Computed values

LAK ΔSCF on r2SCAN geometries predicts that an O atom (of a hydroxyl; neighbours Zn at 2.11 Å (which has 5 O), In at 2.24 Å (6 O), Zn at 2.48 Å (5 O); H at 0.988 Å; 0.99 Å from the defect) at interstitial H (charge -1; as a hydroxyl; nearest metals In at 2.5 Å, In at 2.5 Å, In at 2.7 Å, Zn at 2.8 Å and Zn at 2.8 Å) in InGaZnO4 (amorphous, quench rate = 3 K/ps) (remark: a learned potential made the glass; it may ionize in a larger cell; metals trap two of the electrons, and in HSE06 such forms are almost never as stable as charge +1; includes a lasting rearrangement of the glass; without the cell's charged background, about 0.2 eV higher per unit of positive charge) has a core-level O 1s binding-energy shift (relative to its element's mean in the defect-free film) of 0.55 eV.

r2SCAN+rVV10 gives BH3 adsorbed on bare monoclinic HfO2(-111) (coverage 0.76 per nm², intact) a net Bader charge on the adsorbate of 0.09 e and a vacuum level shift on adsorption of 0.19 eV.